First-principles data

When TiPdSi (Pnma) is calculated with r2SCAN + SOC (remark: The undoped crystal's own electrons and holes change the coefficient by 10 μV/K or more up to 10²¹ per cm³ at 300 K, up to 10²¹ at 600 K and up to 10²¹ at 900 K, and the second set's often at heavier doping and lower temperature too. Those values hang on the overlap, and on giving electrons and holes the same relaxation time. HSE06 gives these bands no gap), the undoped conductivity over relaxation time (300 K) is 21 ×10¹⁸ per Ω m s, the undoped conductivity over relaxation time (600 K) is 29 ×10¹⁸ per Ω m s and the undoped conductivity over relaxation time (900 K) is 37 ×10¹⁸ per Ω m s.
We ran r²SCAN on KSmP₂S₆ (P2₁) and found that its largest longitudinal e is 0.16 C/m², its largest longitudinal d is 5.5 pC/N, its largest shear d is 9.4 pC/N, its size of hydrostatic d is 4.9 pC/N, its largest longitudinal g is 75.9 mV m/N and its largest thickness coupling k2 is 0.9 %.
When electrons in KHgSb (P63/mmc) is calculated with HSE06 + SOC, the Seebeck coefficient at 900 K (doping 1e+18 per cm³) is -136 μV/K, the Seebeck coefficient at 900 K (doping 1e+19 per cm³) is -179 μV/K and the Seebeck coefficient at 900 K (doping 1e+20 per cm³) is -105 μV/K.
We ran r2SCAN + SOC on conduction electrons in Be₂Ge₂AsP₃ (C2) (remark: The undoped crystal's own electrons and holes change the coefficient by 10 μV/K or more up to 10¹⁸ per cm³ at 900 K, and the second set's often at heavier doping and lower temperature too. Those values hang on the gap, and on giving electrons and holes the same relaxation time. r2SCAN usually makes a gap too narrow. HSE06 gives these bands a gap of 1.44 eV) and found that its Seebeck coefficient at 300 K (doping 1e+18 per cm³) is -428 μV/K, its Seebeck coefficient at 300 K (doping 1e+19 per cm³) is -238 μV/K, its Seebeck coefficient at 300 K (doping 1e+20 per cm³) is -93 μV/K and its Seebeck coefficient at 300 K (doping 1e+21 per cm³) is -35 μV/K.
We ran HSE06 + SOC on conduction electrons in Ca₃V₂O₈ (R-3m) and found that its Seebeck coefficient at 600 K (doping 1e+18 per cm³) is -760 μV/K, its Seebeck coefficient at 600 K (doping 1e+19 per cm³) is -561 μV/K, its Seebeck coefficient at 600 K (doping 1e+20 per cm³) is -364 μV/K and its Seebeck coefficient at 600 K (doping 1e+21 per cm³) is -170 μV/K.
We ran r2SCAN+rVV10 on K₃P (P6₃/mmc) (remark: without LO-TO splitting) and found that its top optical phonon is 180 cm-1.
When conduction electrons in LaP₅ (P2₁/m) is calculated with r2SCAN + SOC (remark: The undoped crystal's own electrons and holes change the coefficient by 10 μV/K or more up to 10¹⁸ per cm³ at 300 K, up to 10¹⁹ at 600 K and up to 10²⁰ at 900 K, and the second set's often at heavier doping and lower temperature too. Those values hang on the gap, and on giving electrons and holes the same relaxation time. r2SCAN usually makes a gap too narrow. HSE06 gives these bands a gap of 0.61 eV), the Seebeck coefficient at 600 K (doping 1e+18 per cm³) is -81 μV/K, the Seebeck coefficient at 600 K (doping 1e+19 per cm³) is -282 μV/K, the Seebeck coefficient at 600 K (doping 1e+20 per cm³) is -224 μV/K and the Seebeck coefficient at 600 K (doping 1e+21 per cm³) is -62 μV/K.
We ran r²SCAN on LaMgON (Pca2₁) and found that its static permittivity is 21.4.